## Pd2AuAs [Cmcm, orthorhombic]
DFT-r2SCAN results
mean Bader basin volume V_Bader of Pd: 15.7 Å^3
mean Bader basin volume V_Bader of Au: 19.2 Å^3
mean Bader basin volume V_Bader of As: 14.4 Å^3

## Mg4IrPdGe2 [P-6m2, hexagonal]
DFT-r2SCAN results
mean Bader basin volume V_Bader of Mg: 6.5 Å^3
mean Bader basin volume V_Bader of Ir: 37.1 Å^3
mean Bader basin volume V_Bader of Pd: 31.4 Å^3
mean Bader basin volume V_Bader of Ge: 22.8 Å^3